{"formula": "Cu3Au-type Ir₃Sc", "case": "using the ScPt₃ cell parameters", "xc": "DFT-PBEsol", "D(E) averaged from about 0.2 eV below to about 0.2 eV above E_F [states/eV per atom]": 1.063, "avg. Fermi velocity v_F [10⁵ m/s]": 3.892}
{"formula": "AuPd3In4", "sg": "P3m1", "xc": "DFT-PBEsol", "D(E) averaged from about 0.2 eV below to about 0.2 eV above E_F [states/eV per atom]": 0.367}
{"formula": "nickel disilicide (NiSi₂)", "sg": "Fm-3m", "case": "(110)-plane biaxial strain: -2.4%", "xc": "DFT (r2SCAN)", "D(E) averaged from about 0.2 eV below to about 0.2 eV above E_F [states/eV per atom]": 0.261, "avg. Fermi velocity v_F [10⁵ m/s]": 6.524}
{"formula": "Sn₂GaY₂As", "sg": "Amm2", "case": "-0.8% [100] uniaxial strain", "xc": "DFT-PBE", "D(E) averaged from about 0.2 eV below to about 0.2 eV above E_F [states/eV per atom]": 0.402, "uniaxial stress σ (positive in tension) [GPa]": -0.771}
{"formula": "CaFe2PbO6", "sg": "P4/mmm", "xc": "DFT-PBE", "D(E) averaged from about 0.2 eV below to about 0.2 eV above E_F [states/eV per atom]": 0.213, "spin polarisation near the Fermi level [%]": -23.35, "largest local spin magnetic moment μ_spin [Bohr magnetons]": 2.783}
{"formula": "CoPdOS", "sg": "R3m", "xc": "LAK", "remark": "doubtful", "D(E) averaged from about 0.2 eV below to about 0.2 eV above E_F [states/eV per atom]": 0.174}
{"formula": "Ti₂CSi", "sg": "Pmmn", "case": "using the Zr₂CSi cell parameters", "xc": "DFT-PBE", "D(E) averaged from about 0.2 eV below to about 0.2 eV above E_F [states/eV per atom]": 0.526}
{"formula": "Ru4Pt", "sg": "P-3m1", "xc": "LAK", "D(E) averaged from about 0.2 eV below to about 0.2 eV above E_F [states/eV per atom]": 0.943}
{"formula": "CrTiN₂", "sg": "R-3m", "xc": "DFT-PBEsol", "D(E) averaged from about 0.2 eV below to about 0.2 eV above E_F [states/eV per atom]": 0.309, "avg. Fermi velocity v_F [10⁵ m/s]": 4.952, "spin polarisation near the Fermi level [%]": -38.69, "largest local spin magnetic moment μ_spin [Bohr magnetons]": 2.184}
{"formula": "Cr₂Mo₄CN", "sg": "P-3m1", "xc": "optB88-vdW", "remark": "doubtful", "D(E) averaged from about 0.2 eV below to about 0.2 eV above E_F [states/eV per atom]": 0.758}
{"formula": "Bi₃InTe₃", "sg": "R3m", "case": "+3% biaxial strain parallel to (0001), zero out-of-plane strain", "xc": "optB88-vdW", "remark": "doubtful: the average over energy may be far from the value at the Fermi level itself, and can even change the other way", "D(E) averaged from about 0.2 eV below to about 0.2 eV above E_F [states/eV per atom]": 0.242}
{"formula": "D022 tantalum trialuminide", "sg": "I4/mmm", "case": "-2% [001] uniaxial strain", "xc": "DFT (LDA)", "D(E) averaged from about 0.2 eV below to about 0.2 eV above E_F [states/eV per atom]": 0.144, "total energy per atom referenced to zero strain [meV/atom]": 5.529, "uniaxial stress σ (positive in tension) [GPa]": -5.781, "avg. Fermi velocity v_F [10⁵ m/s]": 3.375}
{"formula": "alpha-PtTi", "xc": "DFT-PBE", "D(E) averaged from about 0.2 eV below to about 0.2 eV above E_F [states/eV per atom]": 1.019, "avg. Fermi velocity v_F [10⁵ m/s]": 3.370, "energy relative to the CsCl-type phase [meV/atom]": -140.7}
{"formula": "InBSb2", "sg": "R3m", "case": "at 3 GPa", "xc": "DFT (r2SCAN)", "D(E) averaged from about 0.2 eV below to about 0.2 eV above E_F [states/eV per atom]": 0.165, "avg. Fermi velocity v_F [10⁵ m/s]": 4.408}
{"formula": "Te", "sg": "Pmc21", "xc": "DFT-PBE", "D(E) averaged from about 0.2 eV below to about 0.2 eV above E_F [states/eV per atom]": 0.549, "avg. Fermi velocity v_F [10⁵ m/s]": 11.12}
{"formula": "Nb6PtAu", "sg": "Pm-3", "case": "-2.4% biaxial strain in the (001) plane", "xc": "PBE+SOC", "D(E) averaged from about 0.2 eV below to about 0.2 eV above E_F [states/eV per atom]": 1.171}
{"formula": "fcc ruthenium", "xc": "r2SCAN+rVV10", "D(E) averaged from about 0.2 eV below to about 0.2 eV above E_F [states/eV per atom]": 1.030, "avg. Fermi velocity v_F [10⁵ m/s]": 7.145}
{"formula": "Ta₂SiTe₂", "case": "2D sheet", "xc": "DFT-PBEsol", "D(E) averaged from about 0.2 eV below to about 0.2 eV above E_F [states/eV per atom]": 0.280, "average two-dimensional elastic modulus E_2D [N/m]": 120.7}
{"formula": "gold dioxide (AuO₂)", "sg": "Cmcm", "xc": "DFT-PBEsol", "D(E) averaged from about 0.2 eV below to about 0.2 eV above E_F [states/eV per atom]": 0.772}
{"formula": "Fe₂InAgTe₄", "sg": "I-42m", "case": "+1.5% biaxial strain parallel to (001), zero out-of-plane strain", "xc": "DFT-PBEsol", "D(E) averaged from about 0.2 eV below to about 0.2 eV above E_F [states/eV per atom]": 0.906, "largest local spin magnetic moment μ_spin [Bohr magnetons]": 2.870, "total energy per atom referenced to zero strain [meV/atom]": 3.992, "average in-plane normal stress (+ tensile, − compressive) [GPa]": 1.447}
{"formula": "In₂PSb", "sg": "R3m", "case": "-0.75% [0001] uniaxial strain", "xc": "vdW-DF-cx", "D(E) averaged from about 0.2 eV below to about 0.2 eV above E_F [states/eV per atom]": 0.048, "total energy per atom referenced to zero strain [meV/atom]": 0.406, "uniaxial stress σ (positive in tension) [GPa]": -0.577}
{"formula": "CoPtGeSi", "sg": "Pmn21", "xc": "DFT-PBE", "D(E) averaged from about 0.2 eV below to about 0.2 eV above E_F [states/eV per atom]": 0.195}
{"formula": "Ni₄GeSi₃", "sg": "R3", "case": "(10-10)-plane biaxial strain: +3%", "xc": "DFT-PBE", "D(E) averaged from about 0.2 eV below to about 0.2 eV above E_F [states/eV per atom]": 0.400, "total energy per atom referenced to zero strain [meV/atom]": 14.03, "average in-plane normal stress (+ tensile, − compressive) [GPa]": 6.048}
{"formula": "molybdenum (Mo)", "sg": "Im-3m", "xc": "DFT-PBE", "D(E) averaged from about 0.2 eV below to about 0.2 eV above E_F [states/eV per atom]": 0.627, "avg. Fermi velocity v_F [10⁵ m/s]": 7.831, "shear modulus (VRH average) [GPa]": 118.7, "VRH Young's modulus [GPa]": 309.2, "c11 [GPa]": 462.6, "c12 [GPa]": 159.7, "measured": "shear modulus = 117 GPa (297 K), Young's modulus = 330 GPa (annealed), C11 = 460 GPa (bcc), C12 = 176 GPa (bcc, single crystal, 298 K)"}
{"formula": "triiron silicide (Fe₃Si)", "sg": "Pm-3n", "xc": "DFT-PBE", "remark": "doubtful", "D(E) averaged from about 0.2 eV below to about 0.2 eV above E_F [states/eV per atom]": 0.785}
{"formula": "WZrN₂", "sg": "R-3m", "xc": "DFT (r2SCAN)", "D(E) averaged from about 0.2 eV below to about 0.2 eV above E_F [states/eV per atom]": 0.444, "avg. Fermi velocity v_F [10⁵ m/s]": 6.227}
{"formula": "Sn₂CGe", "sg": "Pmn2₁", "xc": "PBE+D3", "D(E) averaged from about 0.2 eV below to about 0.2 eV above E_F [states/eV per atom]": 0.085}
{"formula": "CoPtPd2Si4", "sg": "Pm", "xc": "DFT-PBE", "D(E) averaged from about 0.2 eV below to about 0.2 eV above E_F [states/eV per atom]": 0.242}
{"formula": "NaLiHg2Te2", "sg": "P-3m1", "xc": "DFT (LDA)", "D(E) averaged from about 0.2 eV below to about 0.2 eV above E_F [states/eV per atom]": 0.419}
{"formula": "titanium arsenide (TiAs)", "sg": "P6₃/mmc", "case": "(0001)-plane biaxial strain: +1%", "xc": "DFT-PBEsol", "D(E) averaged from about 0.2 eV below to about 0.2 eV above E_F [states/eV per atom]": 0.473}
{"formula": "CuMg", "sg": "Pm-3m", "xc": "AM05", "D(E) averaged from about 0.2 eV below to about 0.2 eV above E_F [states/eV per atom]": 0.291, "avg. Fermi velocity v_F [10⁵ m/s]": 11.54}
{"formula": "C11b NbSi2", "sg": "I4/mmm", "case": "+1% biaxial strain in the (001) plane, other dimensions held", "xc": "DFT-PBE", "D(E) averaged from about 0.2 eV below to about 0.2 eV above E_F [states/eV per atom]": 0.325, "avg. Fermi velocity v_F [10⁵ m/s]": 6.593, "total energy per atom referenced to zero strain [meV/atom]": 3.343, "average in-plane normal stress (+ tensile, − compressive) [GPa]": 3.673}